crystal & case & functional & remark & NQCC C_Q for Ga-71 [MHz] \\
\hline
a-InGaO (In:Ga = 1:5) & Ga atom (bonded to 5 O; 3.57 Å from the defect) at interstitial H (charge +1; as a hydroxyl; nearest metals Ga at 2.5 Å, In at 2.6 Å, Ga at 2.6 Å, Ga at 2.7 Å and In at 2.8 Å) & HSE06 on r2SCAN geometries & such values missed their lab check; a learned potential made the glass & 14.7 \\
a-GaZnO (Ga:Zn = 1:1) & Ga atom (bonded to 4 O; 3.44 Å from the defect) at an O vacancy (charge 0; the missing O was bonded to 1 Ga and 2 Zn; nearest metals Zn at 1.4 Å, Ga at 1.7 Å, Zn at 1.9 Å, Ga at 3.1 Å and Ga at 3.4 Å) & LAK on r2SCAN geometries & such values missed their lab check; a learned potential made the glass & 9.1 \\
In-Ga-Zn oxide (amorphous, 1:4:1 metal atomic ratio) & Ga atom (bonded to 4 O; 3.89 Å from the defect) at an O vacancy (charge 0; the missing O was bonded to 3 Ga; nearest metals Ga at 1.2 Å, Ga at 1.7 Å, Ga at 3.0 Å, Zn at 3.1 Å and Ga at 3.5 Å) & LAK on r2SCAN geometries & such values missed their lab check; a learned potential made the glass & -12.0 \\
a-GaZnO (Ga:Zn = 1:5) & Ga atom (bonded to 4 O; 3.72 Å from the defect) at an O vacancy holding two H (charge 0; as two H on metals; the missing O was bonded to 1 Ga and 3 Zn; nearest metals Zn at 1.6 Å, Ga at 2.0 Å, Zn at 2.2 Å, Zn at 2.3 Å and Ga at 3.3 Å) & HSE06 on r2SCAN geometries & such values missed their lab check; a learned potential made the glass & -18.3 \\